Simulation summary

compound	case	theory	remark	energy relative to adsorbed O [eV]
oxygen interstitial in the subsurface region of C54-TiSi2(111) (Si-terminated)	axes a < b < c, the most weakly bound atom of an adsorbed layer of 4.4 O atoms/nm² (3 per cell), with the others left on the surface, most stable site 2.15 to 4.3 Å deep	r2SCAN+rVV10 on rescaled rev-vdW-DF2 geometries	the same calculation in rev-vdW-DF2 missed its lab check on pure metals; the clean surface is partly reconstructed	2.28
interstitial O in the subsurface of Al/Ir-terminated IrAl(110)	least strongly bound atom of the O adlayer (9.8 nm⁻², 5 per cell), lowest-energy site at a depth of up to 2.15 Å, other adatoms remaining on the surface	r2SCAN+rVV10 on rescaled rev-vdW-DF2 geometries	the same calculation in rev-vdW-DF2 missed its lab check on pure metals	1.83